r2SCAN run on SrPtIn3 in I4mm finished: coherence length without defects in r2SCAN = 1514 nm, London penetration depth without defects in r2SCAN = 44 nm, product of λ and the phonons' mean square energy = 51.1 meV², logarithmic mean energy of the phonons that couple in r2SCAN = 7.6 meV